Computed values

| Formula | System | Theory | Remark | C_Q (e²qQ/h) of ⁶⁷Zn [MHz] | EFG tensor asymmetry |
|---|---|---|---|---|---|
| amorphous form of InGaZnO4 | Zn atom (bonded to 4 O; 3.67 Å from the defect) at interstitial H (charge -1; as H on metal; nearest metals Zn at 1.7 Å, Ga at 1.7 Å, Zn at 2.7 Å, Ga at 3.2 Å and Ga at 3.2 Å) | DFT (r2SCAN) | such values missed their lab check; a learned potential made the glass; usually not the lowest form at this charge | 34.9 | 0.28 |